[HSE06 on r2SCAN geometries] amorphous Ga-Zn oxide (Ga:Zn = 1:2), O vacancy (charge +1; the missing O was bonded to 3 Ga and 1 Zn; nearest metals Ga at 1.7 Å, Ga at 1.9 Å, Ga at 2.3 Å, Zn at 2.4 Å and Ga at 3.1 Å) (remark: not checked against measurements; a learned potential made the glass; this form is never the stable one in HSE06): square root of the second central moment of the full EPR spectrum due to In, Ga and H hyperfine interactions = 35.9 mT, standard deviation of the full EPR spectrum due to In, Ga and H hyperfine splittings excluding the largest-contributing nucleus = 16.2 mT, participation ratio (PR) of the spin density as a fraction of a roughly 160-atom cell = 0.062